DFT results

When Ba on Hf's site next to interstitial Li in monoclinic HfO2 (space group P21/c) is calculated with r2SCAN, the metastable (0/-1) defect level above the top of the valence band is 0.73 eV.
When a (10-10)-oriented Zr6CuAs2 surface (space group P-62m) (Zr-terminated, with As, Zr and Zr2Cu beneath) is calculated with r2SCAN, the scalar surface stress ½ Tr f (positive if tensile) is 0.2 N/m.